First-principles data

Compound & Case & Method & Remark & Segregation energy from a substitutional site in bulk Ir (negative if bound) [eV] \\
\hline
F at the Σ9 (221)[1-10] symmetric tilt grain boundary in fcc Ir & most stable interstitial site, one solute atom per 0.89 nm² & r2SCAN meta-GGA & this method missed its lab check & -0.55 \\